SrSn$_2$Te$_4$ (space group Cmcm, no. 63) / hybrid DFT (HSE06) / calculated band gap: 0.00 eV
LaAgTe$_2$ (space group Amm2, no. 38) / hybrid DFT (HSE06) / calculated band gap: 0.59 eV
GeNbTe4 (space group Cmc21) / r2SCAN+rVV10 / calculated band gap: 0.00 eV
Be$_2$PH (space group Pm, no. 6) / hybrid DFT (HSE06) / calculated band gap: 3.06 eV